Computed values

Crystal & System & Theory & Remark & Outward kinetic energy of escaped oxygen (estimated, 7.89 eV recoil) [eV] & Outward kinetic energy of escaped oxygen (estimated, 8.324 eV recoil) [eV] & Outward kinetic energy of escaped oxygen (estimated, 9.986 eV recoil) [eV] \\
\hline
clean wurtzite ZnO(10-10) surface & recoil ejection of O from the surface, kick 25° from the outward normal at a random open azimuth to the O atom, which has 3 O-Zn bonds to the surface and is outermost, 1.34 nm² cell at 0 K & r2SCAN molecular dynamics & not checked against measurements & 0.18 & 0.50 & 1.99 \\